Crystal & Space group & Case & Functional & Remark & Result \\
\hline
Nb3S2 & I4/mmm & - & r2SCAN meta-GGA & - & density of states within about 0.2 eV of the Fermi level 0.457 states/eV per atom \\
Ca$_5$Au$_4$Mg & No. 123 & uniaxial strain ∥ [001]: +2.4%, transverse dimensions constant & r2SCAN meta-GGA & - & density of states within about 0.2 eV of the Fermi level 0.679 states/eV per atom; energy relative to the unstrained cell 2.238 meV/atom; uniaxial stress, positive in tension 1.184 GPa \\
TiSn$_2$S$_2$Te$_2$Se$_2$ & No. 12 & - & HSE06+D3(BJ) & doubtful & density of states within about 0.2 eV of the Fermi level 0.130 states/eV per atom \\
CaNiSn & No. 129 & ε_[001] = +1%, uniaxial & r2SCAN meta-GGA & - & density of states within about 0.2 eV of the Fermi level 0.703 states/eV per atom; energy relative to the unstrained cell 0.443 meV/atom; uniaxial stress, positive in tension 0.769 GPa \\
Hf$_2$Pt$_6$B & No. 225 & - & HSE06 hybrid DFT & - & density of states within about 0.2 eV of the Fermi level 0.571 states/eV per atom \\
dihafnium selenide & No. 194 & - & DFT (PBEsol) & - & density of states within about 0.2 eV of the Fermi level 0.395 states/eV per atom; shear modulus (Hill average) 75.06 GPa; Young's modulus (Hill average) 188.2 GPa; elastic constant C11 190.7 GPa; elastic constant C12 76.41 GPa; elastic constant C13 89.66 GPa \\
Ti$_2$Nb$_2$CN & No. 156 & - & OFR2 & - & density of states within about 0.2 eV of the Fermi level 0.689 states/eV per atom \\
Pt2Si & P63/mmc & - & LAK & - & density of states within about 0.2 eV of the Fermi level 0.373 states/eV per atom \\
A15 Nb$_3$Au & - & (111) plane strained biaxially by -1.5% & DFT (PBEsol) & - & density of states within about 0.2 eV of the Fermi level 1.374 states/eV per atom; energy relative to the unstrained cell 4.978 meV/atom; mean in-plane stress, positive in tension -3.217 GPa \\
Re3Ir & Pm-3m & - & DFT-LDA & - & density of states within about 0.2 eV of the Fermi level 0.726 states/eV per atom; mean Fermi velocity 5.673 10⁵ m/s \\
sulphur & No. 139 & - & r²SCAN+D4 & - & density of states within about 0.2 eV of the Fermi level 0.307 states/eV per atom; mean Fermi velocity 9.323 10⁵ m/s \\
TiMo & P4/nmm & on the lattice of MoW & r2SCAN meta-GGA & - & density of states within about 0.2 eV of the Fermi level 1.347 states/eV per atom; mean Fermi velocity 3.434 10⁵ m/s \\
WAs & Pnma & - & TPSS & - & density of states within about 0.2 eV of the Fermi level 0.457 states/eV per atom \\
Nb$_4$GaC$_2$P & No. 187 & pressure: 3 GPa & AM05 & - & density of states within about 0.2 eV of the Fermi level 0.369 states/eV per atom \\
MoAg & No. 51 & - & TPSS & - & density of states within about 0.2 eV of the Fermi level 0.842 states/eV per atom; mean Fermi velocity 3.776 10⁵ m/s \\
RuPdP & No. 216 & - & MS1 & - & density of states within about 0.2 eV of the Fermi level 0.357 states/eV per atom; mean Fermi velocity 7.930 10⁵ m/s \\
PbP & No. 164 & - & vdW-DF-cx & - & density of states within about 0.2 eV of the Fermi level 0.568 states/eV per atom; mean Fermi velocity 7.802 10⁵ m/s \\
CdTaNi2 & P4/mmm & - & LDA (VWN) & - & density of states within about 0.2 eV of the Fermi level 0.508 states/eV per atom; mean Fermi velocity 4.059 10⁵ m/s \\
LaAgIn$_5$ & No. 123 & (001) plane strained biaxially by -2.25% & HSE06 hybrid DFT & doubtful & density of states within about 0.2 eV of the Fermi level 0.335 states/eV per atom \\
SrLaFe$_2$O$_5$ & No. 123 & - & DFT (PBEsol) & - & density of states within about 0.2 eV of the Fermi level 0.390 states/eV per atom; spin polarisation near the Fermi level -28.21 %; shear modulus (Hill average) 71.41 GPa; Young's modulus (Hill average) 180.9 GPa; elastic constant C11 248.4 GPa; elastic constant C12 106.5 GPa \\
ordered RuIn$_{0.2}$Al$_{0.8}$ & No. 123 & using the Fe$_5$InAl$_4$ cell parameters & MS0 & - & density of states within about 0.2 eV of the Fermi level 0.717 states/eV per atom \\
TiCr5Ga2 & P-4m2 & -1.5% uniaxial strain along [100] & r2SCAN meta-GGA & - & density of states within about 0.2 eV of the Fermi level 0.564 states/eV per atom; energy relative to the unstrained cell 1.200 meV/atom \\
rutile vanadium(IV) oxide & No. 136 & [001]–[100] shear strain: +1.5% & DFT-LDA & - & density of states within about 0.2 eV of the Fermi level 0.533 states/eV per atom; spin polarisation near the Fermi level 83.55 %; largest spin moment on one atom 1.117 μB \\
V$_3$B$_4$ & No. 71 & - & r²SCAN-L & - & density of states within about 0.2 eV of the Fermi level 0.417 states/eV per atom \\
Zr$_4$SnC$_2$Sb & No. 187 & pressure: 6 GPa & MS-B86bl & - & density of states within about 0.2 eV of the Fermi level 0.434 states/eV per atom \\
CaCuO$_2$ & No. 11 & pressure: 4 GPa & r2SCAN meta-GGA & - & density of states within about 0.2 eV of the Fermi level 0.228 states/eV per atom \\
AIS & No. 156 & using the AgInSe$_2$ cell parameters & WC & doubtful: the average over energy may be far from the value at the Fermi level itself, and can even change the other way & density of states within about 0.2 eV of the Fermi level 0.207 states/eV per atom \\
ZrMnZn$_3$Hg & No. 160 & ε_[0001] = +2.4%, uniaxial & r2SCAN meta-GGA & - & density of states within about 0.2 eV of the Fermi level 0.654 states/eV per atom; spin polarisation near the Fermi level -27.09 %; largest spin moment on one atom 3.856 μB \\
ZrNiAs & Cmcm & - & HSE06+D3(BJ) & - & density of states within about 0.2 eV of the Fermi level 0.537 states/eV per atom \\
Ag3POSe3 & Cm & - & DFT-LDA & - & density of states within about 0.2 eV of the Fermi level 0.022 states/eV per atom \\
Pb2HgTe3 & Immm & - & r2SCAN meta-GGA & - & density of states within about 0.2 eV of the Fermi level 0.279 states/eV per atom \\
IrCu$_2$Al$_4$ & No. 65 & pressure: 3 GPa & v2-sregTM & - & density of states within about 0.2 eV of the Fermi level 0.242 states/eV per atom \\